DFT results

crystal	symmetry	system	functional	remark	result
bulk ScF3	Pm-3m	etch reaction ScF3(s) + 3 CF3COOH(g) → Sc(CF3COO)3(g) + 3 HF(g)	r2SCAN+rVV10	-	overall reaction energy per removed atom 3.37 eV
diffusion of the pair of substitutional C and a vacancy on N sites along the (11-21) twin boundary in WC-type TaN	-	-	r²SCAN	not checked against measurements	energy barrier to migration along [1-100] 3.78 eV; energy barrier to migration along [11-2-6] 4.54 eV; excess migration barrier over bulk for the easiest direction -0.78 eV; migration barrier in the easiest direction minus the bulk's, plus the segregation energy -2.24 eV
gallium zinc oxide (amorphous, 1 Ga per 5 Zn)	-	O atom (bonded to 4 Zn at 1.98 to 2.04 Å), non-defective cell, melt-quench realization 4	LAK on r2SCAN geometries	such values missed their lab check; a learned potential made the glass	¹⁷O QCC (C_Q) -1.46 MHz
OH-terminated α-cristobalite SiO2(101) with 4.9 OH nm⁻² as single silanols	-	reaction O-H* + InEt3 → O-InEt2* + C2H6 (first ligand exchange), in-plane supercell area of 1.63 nm²	r2SCAN+rVV10	this method missed its lab check on barriers	Ea (from the adsorbed state) 0.51 eV; energy of the activated complex with the isolated reactants taken as zero -0.53 eV; reverse activation barrier Ea,r with respect to the adsorbed products 1.88 eV; overall energy barrier including desorption (largest rise from any state to a subsequent one) 0.51 eV
gas-phase reaction GaH2Me → GaH + CH4	-	-	transition-state theory on ωB97M-V//PBE0-D3(BJ)	not checked against measurements	log10 of the high-pressure-limit rate constant in s⁻¹ at 200 °C -16.7; log10 of the high-pressure-limit rate constant in s⁻¹ at 300 °C -11.4; log10 of the high-pressure-limit rate constant in s⁻¹ at 400 °C -7.6
wurtzite AlN with Si on 8.33% of the cation sites and C on 8.33% of the anion sites	-	stress-free, one quasi-random Al44Si4C4N44 cell, uniform polarization reversal through the layered hexagonal structure	LDA	the same calculation in r2SCAN+rVV10 missed its lab check; real films switch at far lower fields	forward-switching intrinsic Ec, from the steepest gradient of the energy–polarization path 27.8 MV/cm; Ec (intrinsic, max. path slope, backward) 28.0 MV/cm
ordered Ga0.5Al0.5Sb	P-4m2	Ir at the Al position, alloy with ordered site occupancies	r2SCAN+rVV10	this charge state isn't settled	Bader charge of the Ir atom in charge state 0 -0.72 e; Bader charge of the Ir atom in charge state -1 -0.78 e
monoclinic HfO2	P21/c	F on O's site next to In on Hf's site, on the O site with 3 Hf neighbours at a mean 2.08 Å, net spin 1 μB at charge -1 and 0 μB at charge -2	DD-r2SCAN	one charge is never the lowest (negative U); it has rearranged away from the named sites; one vibration describes it poorly; the host also self-traps holes; from an extrapolated curve; such barriers missed their lab check, and real ones can be far lower	Marcus hole-capture barrier, q = -2 1.18 eV
O_i near the o-Hf0.5Zr0.5O2(100)/a-SiO2 interface	-	1.2 Å past interface 1 into the amorphous SiO2, for q = +2 bound to 1 O + 1 Si, for q = -2 bound to 1 Hf + 1 Si	TASK	one site in one model; includes a wider rearrangement of the stack; the defect moves or rebonds away from this site; its depth differs with its charge; the same calculation in HSE06 missed its lab check	defect effective U parameter centered on charge state +1 2.37 eV; defect effective U parameter centered on charge state 0 0.23 eV
reaction Rh(hfac)(CO)2* → Rh(CO)2* + hfac* on Rh(211) precovered with 5.6 O per nm²	-	1.78 nm² cell, hfac: hexafluoroacetylacetonate	rev-vdW-DF2	DFT didn't follow the whole path	Rh-O bond length in the transition state (breaking bond) 3.94 Å; rigid-slab imaginary frequency at the first-order saddle point, given as a positive number 35 cm⁻¹; net Bader charge of the adsorbate at the transition state -0.73 e; ZPE correction to the forward barrier -0.04 eV
CH* -> C* + H* on Al-terminated NiAl(100)	-	-	harmonic transition-state theory on rev-vdW-DF2	this method missed its lab check on barriers	log10(kf/s⁻¹) at 200 °C -1.0; log10(kf/s⁻¹) at 300 °C 1.5; log10(kf/s⁻¹) at 400 °C 3.3; base-10 logarithm of the per-site reverse rate constant in s⁻¹ at 300 °C and unit coverages -0.4
Ge dangling bond backed by Si_2Ge, with added H, in the interface region of SiO2 on a strain-relaxed Si0.5Ge0.5(001) substrate	-	0.6 Å from interface 2 on the Si0.5Ge0.5 side	HSE06	one site in one model	net spin magnetic moment in charge state 0 0.00 Bohr magnetons